Formula, Symmetry, Case, Theory, Remark, Isotropic component of the aluminum-27 hyperfine interaction [MHz], ²⁷Al anisotropic hyperfine constant b (A∥ = a + 2b) [MHz]
alpha-Al2O3, R-3c, "interstitial H atom complexed with Zr substituting for Al (H_{i}–Zr_{Al}), charge -2, spin 1, about C3 symmetry, nucleus: Al with 6 O at 1.84 to 1.98 Å, 4.77 Å from the atom with the most spin, mean of 3 alike", r²SCAN on HSE06 geometries, the isotropic part lacks core polarization, 5.54, 0.29
wurtzite AlN, P63mc, "Ge on Al's site next to Zr on Al's site, charge +1, spin 1/2, about Cs symmetry, nucleus: Al with 4 N at 1.85 to 1.90 Å, 3.2 Å from the atom with the most spin, mean of 2 alike", PBEsol on HSE06 geometries, this charge is never the stable one; the isotropic part lacks core polarization, 9.60, 0.98